At the r²SCAN+U level, Ba2CoMoO6 (space group Fm-3m) shows a mean combined spin moment of each Co atom and the polarization it induces of 3 μ_B.
At the r²SCAN level, NiPSe₃ (nickel phosphorus triselenide) (space group No. 12) shows a mean combined spin moment of each Ni atom and the polarization it induces of 1.84 μ_B.